SnSiC4N8 (P-43m) / r2SCAN+SOC (remark: doubtful: it includes the strain energy of another functional's geometry) / mixing energy relative to SiC<sub>2</sub>N<sub>4</sub> and SnC<sub>2</sub>N<sub>4</sub> in the Pn-3m structure: -0.570 meV atom⁻¹
Pt<sub>5</sub>In, (010) slab, roughly 8 Å in thickness, a {110} face of the cubic parent, outermost platinum substituted with palladium / HSE06 / workfunction: 4.7 eV
Y<sub>4</sub>ScSiTe<sub>5</sub> (C2/m) / rev-vdW-DF2 (remark: doubtful: it includes the strain energy of another functional's geometry) / mixing energy relative to Sc<sub>5</sub>SiTe<sub>5</sub> and Y<sub>5</sub>SiTe<sub>5</sub> in the C2/m structure: 21.61 meV atom⁻¹
WMoSe<sub>4</sub> (R3m), neutral Mo-site vacancy, supercell size: 24 atoms, reference: pure elements / rVV10 / formation energy E<sub>f</sub>: 4.6 eV
LiSrBi (Pnma), (100) surface plane, t<sub>film</sub> = 8.1 Å / GGA-PBEsol / VBM depth below vacuum: 3.7 eV
hexagonal TiB<sub>2</sub>, S incorporated on the B sublattice, on 1 of 16 sublattice sites / TPSS / near-Fermi-level density of states (DOS, window half-width ≈ 0.4 eV): 0.277 states/eV per atom
SnGe8C (R3m), (11-20) surface, 5.9 Å film / HSE06 / computed band-gap energy: 0.0 eV
ST12 Ge, Ta at a substitutional site (site 2 of 2), Ta doping level: 8.33% / r²SCAN / computed gap between the highest occupied and lowest unoccupied levels: 0.000 eV
InAlAsSb (Cm), neutral In-site vacancy (next to 3 As and 1 Sb), supercell size: 32 atoms, reference: pure elements / LDA (remark: doubtful: it includes the strain energy of another functional's geometry) / formation energy E<sub>f</sub>: 3.2 eV
Ag<sub>2</sub>SnS<sub>2</sub>Te (Cmc2<sub>1</sub>), (100) surface plane, t<sub>film</sub> = 6.1 Å / GGA-PBEsol / VBM depth below vacuum: 5.5 eV
Fe<sub>2</sub>Co<sub>3</sub>Pd (P3m1), Ni incorporated on the Co sublattice (site 3 of 3), Ni doping level: 16.7% / GGA-PBEsol / near-Fermi-level density of states (DOS, window half-width ≈ 0.4 eV): 1.204 states/eV per atom / near-E<sub>F</sub> spin polarization: -40.48 % / total spin magnetic moment of the cell: 19.29 μ_B / largest local spin magnetic moment μ<sub>spin</sub>: 2.595 μ_B
Co3Pd2Ni3 (P3m1), Fe substituting for Ni (site 2 of 3), 16.7% Fe / GGA-PBEsol / length of lattice vector a: 2.567 Å / lattice parameter c: 16.38 Å / mean dopant–neighbour distance over the 12 closest atoms: 2.562 Å / volume change per atom: 0.392 %
MgHg<sub>3</sub>S<sub>4</sub> (P-4m2) / GGA-PBEsol (remark: doubtful: two programs disagree under PBEsol) / average volume per atom: 25 A^3/atom
CoNi<sub>2</sub>Al<sub>4</sub> (R-3m), (0001) surface plane, t<sub>film</sub> = 19.4 Å / r²SCAN / near-Fermi-level density of states (DOS, window half-width ≈ 0.2 eV): 0.180 states/eV per atom
Cu2SbTe3 (Cc) / r²SCAN / average volume per atom: 29 A^3/atom
NbMoS<sub>3</sub>Se (Cm) / TM (remark: doubtful: it includes the strain energy of another functional's geometry) / formation energy: -1.0 eV per atom